r²SCAN with semicore states run on InGaZnO4 (amorphous, low density, 5.53 g/cm³), O atom (bonded to 2 Ga and 1 Zn at 1.87 to 1.99 Å), quenched structure 8, no defects (remark: such values missed their lab check; a learned potential made the glass; the sign means little, as η is near 1) finished: quadrupole coupling C_Q of ¹⁷O = 4.42 MHz
rev-vdW-DF2 run on solid Ga(C11H22N3Si2)(Me)2 (C11H22N3Si2 has SMILES C[Si](C)(C)[N-]c1cccc(N[Si](C)(C)C)n1), molecular crystal, space group P21/c, Z = 4 in the primitive cell, hypothetical structure based on the Al analogue finished: mean Ga-N bond length = 2.047 Å, mean Ga-C bond length = 1.978 Å, shortest intermolecular C-H contact = 2.65 Å, shortest intermolecular H-H contact = 2.17 Å, shortest intermolecular C-C contact = 3.33 Å, shortest intermolecular Ga-C contact = 3.88 Å
ωB97M-V//ωB97X-D3(BJ) run on gas-phase dissociative ionization e⁻ + ReO2(OMe) → ReO2⁺ + OCH3 + 2 e⁻ (remark: not checked against measurements; a ground state's spin is unsure) finished: thermochemical threshold energy at 0 K = 14.16 eV
r²SCAN+rVV10 run on polar orthorhombic (Pca21) ZrO2 with Gd on 6.25% of the cation sites and compensating vacancies on 1.56% of the O sites, (001) film at -3% biaxial strain, one quasi-random Zr30Gd2O63 cell, single domain, axis 1 the long one and 3 along the polarization as counted from fluorite (remark: not checked against measurements; functionals disagree widely) finished: piezoelectric constant d33,f of a clamped film (along its normal) = 0.48 pm/V
r²SCAN-D4//ωB97X-D3(BJ) run on gaseous GeH2(NMe2), name: (dimethylamido)dihydridogermanium (remark: not checked against measurements) finished: vertical ionization energy = 7.19 eV, adiabatic ionization energy = 6.57 eV, vertical electron affinity = 0.64 eV, adiabatic electron affinity = 1.42 eV, anion vertical detachment energy = 2.29 eV
CCSD(T)//ωB97X-D3(BJ) run on gas-phase dissociative electron attachment e⁻ + SiH(NHtBu) → Si(NHtBu) + H⁻ (remark: not checked against measurements) finished: thermochemical threshold energy at 0 K = 2.50 eV
r²SCAN+rVV10 run on SiOCN (amorphous, 11 at% H, model formula Si40O40N18C10H14), reaction Si-O + HF → Si-F + H-O of one molecule with one Si-O bond, at one 1.66 Å bond picked as typical, with the attacked Si bonded to 2 O, 1 N and 1 C, and the leaving O to 2 Si at an angle of 120° to the bond, in the product (remark: the glass is a bond-switching model; the attacked bond doesn't fully break) finished: Bader charge of the attacked Si = 3.12 e, Bader charge of the leaving O = -1.50 e, Bader charge of the molecule's F = -0.87 e, Bader charge of the transferred H = 0.67 e
DFT-r2SCAN run on polar orthorhombic (Pca21) Hf0.5Zr0.5O2 with Ga on 6.25% of the cation sites and Ta on 6.25% of the cation sites, 0 GPa, one Hf14Zr14Ga2Ta2O64 quasirandom supercell, spatially uniform +P to −P switching, cross-plane oxygen motion through Pbcm (remark: the same calculation in r2SCAN+rVV10 missed its lab check; real films switch at far lower fields) finished: intrinsic coercive field from the path's steepest slope (forward) = 15.2 MV/cm, intrinsic coercive field from the path's steepest slope (backward) = 14.8 MV/cm
ωB97M-V//r²SCAN+rVV10 run on amorphous Al2O3 with 7.2 OH per 100 Å² of surface, Mo(CO)6 adsorbed on a full inhibitor layer of pyridine (bound by pyridine → pyridine*; 0.9 per nm²), in-plane cell area 1.11 nm² (remark: not checked against measurements; one patch of a glass that a learned potential made; the slab has a lower form) finished: molecular adsorption energy (negative if bound) = -0.94 eV
DFT-PBEsol run on magnesium monoxide (MgO), interstitial Fe (Fe_{i}), net charge: +2, number of unpaired electrons: 4 finished: distance from Fe to Mg (the 3rd to 4th nearest Mg) = 2.39 Å, stretching force constant between Fe and Mg (the 3rd to 4th nearest Mg) = 6.7 eV/Å²
r²SCAN + T-matrix and Boltzmann transport run on 3C-carborundum (F-43m), C-site Pt (Pt_{C}), charge state +2, free-carrier scattering neglected, defect concentration 1 × 10²⁰ cm⁻³ (remark: this method missed its lab check on dopants that give free carriers; the defect's scattering is probably a little low) finished: lattice thermal conductivity at 300 K (with only the defect's force-constant change) = 296 W/(m K)
r²SCAN+rVV10 run on polar orthorhombic (Pca21) HfO2 with Ba on 3.12% of the cation sites and compensating vacancies on 1.56% of the O sites, biaxially strained (+1%) (001) film, one Hf31BaO63 special quasi-random supercell, monodomain state, direction 1 the long axis and direction 3 the polar axis, with P measured from fluorite (remark: not checked against measurements) finished: elastic constant C11 = 334 GPa, elastic constant C22 = 369 GPa, elastic constant C33 = 365 GPa, elastic constant C23 = 114 GPa, elastic constant C13 = 93 GPa, elastic constant C12 = 113 GPa